Calculated properties

When a regular O atom near the interface of amorphous Al2O3 on SnO(001) (6.0 Å into the amorphous Al2O3 from interface 1, total charge +1, reaction: O-H → H on another O, sought towards the channel's middle) is calculated with r²SCAN+rVV10 (remark: one path at one site in one model; the products have a lower arrangement; only H's modes are counted; not checked against measurements), the ΔZPE of the forward barrier for H is -0.127 eV, the zero-point vibrational energy (ZPVE) correction to the forward barrier height, deuterium case is -0.090 eV, the zero-point contribution to the barrier of the back reaction with hydrogen is -0.138 eV, the zero-point correction to the reverse barrier with deuterium is -0.098 eV, the zero-point energy correction to the reaction energy, with hydrogen is 0.011 eV and the ZPE correction to ΔE_rxn with D in place of H is 0.008 eV.
We ran r²SCAN+rVV10 on an S vacancy near the interface of amorphous HfO2 on monolayer MoS2 (1.5 Å into the monolayer MoS2 from interface 2, total charge +1, reaction: H in the S vacancy → the vacancy + H on a nearby anion) (remark: one path at one site in one model; the products have a lower arrangement; only H's modes are counted; not checked against measurements) and found that its ΔZPE of the forward barrier for H is 0.012 eV, its zero-point vibrational energy (ZPVE) correction to the forward barrier height, deuterium case is 0.008 eV, its zero-point contribution to the barrier of the back reaction with hydrogen is -0.118 eV, its zero-point correction to the reverse barrier with deuterium is -0.083 eV, its zero-point energy correction to the reaction energy, with hydrogen is 0.130 eV and its ZPE correction to ΔE_rxn with D in place of H is 0.092 eV.
When the reaction Co(CH2CHCH2)(CO)3* + O* → Co(CH2CHCH)(CO)3* + OH* on Co(0001) is calculated with rev-vdW-DF2, the zero-point energy correction to the forward activation energy is -0.11 eV.
When a single O vacancy near where noncrystalline Al2O3 meets the (11-20) face of ZnO (1.7 Å into the amorphous Al2O3 from interface 1, total charge +2, reaction: H in the O vacancy + H on a nearby anion → the vacancy + H2) is calculated with DFT-r2SCAN (remark: one path at one site in one model; only H's modes are counted; not checked against measurements), the ΔZPE of the forward barrier for H is -0.131 eV, the zero-point vibrational energy (ZPVE) correction to the forward barrier height, deuterium case is -0.093 eV, the zero-point contribution to the barrier of the back reaction with hydrogen is -0.057 eV, the zero-point correction to the reverse barrier with deuterium is -0.040 eV, the zero-point energy correction to the reaction energy, with hydrogen is -0.075 eV and the ZPE correction to ΔE_rxn with D in place of H is -0.053 eV.
We ran DFT-r2SCAN on an Si₂=N• dangling bond at the interface of nitrided SiO2 with Si0.75Ge0.25(110) pseudomorphically strained to Si (0.3 Å into the amorphous SiO2 from interface 2, total charge 0, reaction: N-H → bare N + H on a nearby anion) (remark: one path at one site in one model; only H's modes are counted, with one too many at the saddle; not checked against measurements) and found that its ΔZPE of the forward barrier for H is -0.110 eV, its zero-point vibrational energy (ZPVE) correction to the forward barrier height, deuterium case is -0.078 eV, its zero-point contribution to the barrier of the back reaction with hydrogen is -0.099 eV, its zero-point correction to the reverse barrier with deuterium is -0.070 eV, its zero-point energy correction to the reaction energy, with hydrogen is -0.011 eV and its ZPE correction to ΔE_rxn with D in place of H is -0.008 eV.
When the reaction MoO2(acac)2* + O* → MoO2(acac)* + CH3C(O)2CHC(CH3)O* on Mo(111) (acac: acetylacetonate) is calculated with rev-vdW-DF2 (remark: the saddle is only one stage's, and another may be higher; the barrier may be too low, as DFT didn't follow the whole path; DFT didn't follow the whole path), the zero-point energy correction to the forward activation energy is 0.04 eV.
When an O vacancy near the interface of Al2O3 on 4H-SiC(0001) (2.9 Å into the amorphous Al2O3 from interface 1, the Si face, (0001), of 4H-SiC against Al2O3, total charge +1, reaction: H in the O vacancy → the vacancy + H on a nearby anion) is calculated with DFT-r2SCAN (remark: one path at one site in one model; only H's modes are counted; not checked against measurements), the ΔZPE of the forward barrier for H is -0.082 eV, the zero-point vibrational energy (ZPVE) correction to the forward barrier height, deuterium case is -0.058 eV, the zero-point contribution to the barrier of the back reaction with hydrogen is -0.159 eV, the zero-point correction to the reverse barrier with deuterium is -0.112 eV, the zero-point energy correction to the reaction energy, with hydrogen is 0.077 eV and the ZPE correction to ΔE_rxn with D in place of H is 0.054 eV.